formula  symmetry  method  reflectivity for light of wavelength 450 nm [%]  reflectivity for light of wavelength 550 nm [%]  reflectivity for light of wavelength 633 nm [%]  reflectivity for light of wavelength 650 nm [%]
Pt6InSb  P4/mmm  DFT-r2SCAN  60  64  60  60